Calculated properties

YAgSn₂Se₄ (space group #10), (1 0 0)-oriented surface, half a layer of AgSn termination above 2 Se
functional: r²SCAN+rVV10
theoretical gap at face: 0.64 eV

Li2Sn(OH)6 (space group P21/c), (010) surface, ending in H over half a plane of Li2O4H2, H, O and Sn
functional: DFT-r2SCAN
theoretical gap at face: 4.60 eV

LaSeCl (space group Pnma), (101) surface, ending in Cl over La
functional: r²SCAN+rVV10
theoretical gap at face: 1.65 eV

Sr(N₃)₂ (space group #70), (0 1 1)-oriented surface, N termination above N, N and Sr
functional: DFT-r2SCAN
theoretical gap at face: 3.94 eV